r2SCAN meta-GGA run on titanium tungsten carbide (Ti₂W₂C₃) (C2/m) finished: lattice constant a = 10.06 Å, lattice constant b = 3.038 Å, lattice constant c = 5.250 Å, density = 10.54 g/cm³, mean distance to the nearest neighbour = 2.097 Å, β of the conventional cell = 101.2 °
MACE-MPA-0 (machine-learned potential) run on nickel gold telluride (NiAuTe₄) (P2/m), substitutional As impurity at the Au site, 1-in-4 replacement finished: substitution energy = 0.58 eV